First-principles data

Within r2SCAN meta-GGA, tetragonal LiAgF₄ (I4/mcm, No. 140) is found to have an E_f of -1.9 eV per atom.
Within r2SCAN+rVV10, the (0001) trigonal CuTe surface (P3m1, No. 156) is found to have an E_surf of 0.2 J/m2.
rhombohedral TiVN₂ (R3̄m, No. 166) was studied in r2SCAN meta-GGA, where its V/N equals 9 Å^3/atom.
Within r2SCAN meta-GGA, the (001) monoclinic Ta₁₂Nb₃Hg₃N₇ surface (C2/m, No. 12) is found to have an E_surf of 0.7 J/m2.
Within r2SCAN+U ΔSCF, scaled to measurement, cubic K₂LiYH₆ (Fm3̄m, No. 225) is found to have an estimated E_abs (Ce³⁺, lowest 4f→5d) of 2.11 eV.
Within r2SCAN+rVV10, AlOsNCl6 (Pc) is found to have a V/N of 27 Å^3/atom.
SrLa2O4 (P3m1) was studied in r2SCAN+rVV10, where its shear modulus G equals 37 GPa and its Young's modulus equals 99 GPa.
Within r2SCANh, monoclinic Zn₈Ta₇O₂₄(PO₄) (Pm, No. 6) is found to have a density ρ of 6.52 g cm⁻³ and an E_hull (compound itself excluded from the hull) of 96 meV per atom.